DFT (PBEsol) run on CoPdSi2 (P21), +1.2% uniaxial strain along [100] finished: volume = 12.3 Å³ per atom
rigid-ion Morse (force field) run on Zn4GeSiO8 (I-4), -1% uniaxial strain along [110] finished: volume = 11.7 Å³ per atom
DFT (r2SCAN) run on Ba3Ti2SnO9 (Cmmm), +3.38% shear strain between [010] and [100] finished: calculated band gap = 2.63 eV
DFT (PBEsol) run on In4GaPAs4 (I-4m2) finished: lattice constant a = 4.217 Å, lattice constant c = 29.83 Å, density = 5.384 g/cm³, mean distance to the nearest neighbour = 2.564 Å